First-principles data

GW (G0W0 from PBEsol) run on trigonal As1 Cd1 Cl6 Tl1 (P312) finished: calculated bandgap = 4.40 eV
DSH run on BeZnTe2 (P-4m2), +1.5% uniaxial strain along [001], other dimensions held finished: calculated bandgap = 2.78 eV